Computed values

formula	space group	theory	result
ordered GaSe0.5S2.5	P1	DFT-HSE06	computed least direct gap 2.19 eV
RuSi2	Cmce	r2SCANh	computed least direct gap 1.24 eV; computed band gap with spin-orbit coupling 1.25 eV; density 6.31 g/cm³; energy above competing phases -49 meV/atom